Calculated properties

Crystal  Space group  Case  Method  Conduction band minimum below the vacuum level [eV]
MgCd2Se3  C2/m  (110) surface, 11.2 Å film  r²SCAN+rVV10  3.94